Computed values

Task: estimate the PBEsol+D3(BJ) result for triclinic N2IBrCl2 (P-1) (remark: doubtful: it includes the strain energy of another functional's geometry).
Answer: enthalpy of mixing ΔH_mix from the P-1 end members NBrCl and NICl 0.799 meV atom⁻¹